Task: estimate the r2SCAN+rVV10 result for BaLaAgTe3 [Cmcm, #63].
Answer: G-modulus 14.7 GPa, Young's modulus 39.0 GPa, transverse contraction ratio 0.32, density ρ 6.22 g cm⁻³, modulus of hydrostatic compression 36.6 GPa and universal elastic anisotropy index 4.1

Q: What does r²SCAN give for Ag3Au2Zn2 [Immm, #71]?
A: The interband ε_2 at 0.5 eV is 111, the interband ε_2 at 0.75 eV is 49, the interband ε_2 at 1 eV is 21, the interband ε_2 at 1.25 eV is 14, the interband ε_2 at 1.5 eV is 11 and the interband ε_2 at 2 eV is 8.7.